According to r2SCAN meta-GGA, an oxygen–magnesium defect pair (O_i–Mg_Si) in β-Si3N4 (q = -2) (remark: such values missed their lab check) has an average change in nitrogen 1s binding energy from its perfect-crystal value for 2 atoms 3.4 Å from the defect center (initial-state approximation) of -0.97 eV, a Si 2p binding energy shift relative to defect-free bulk in the initial-state approximation (single atom 3.6 Å from the defect centre) of -0.62 eV, a Si 2p binding energy shift relative to defect-free bulk in the initial-state approximation (single atom 3.8 Å from the defect centre) of -1.37 eV and a N 1s binding energy shift relative to defect-free bulk in the initial-state approximation (single atom 3.9 Å from the defect centre) of -0.75 eV.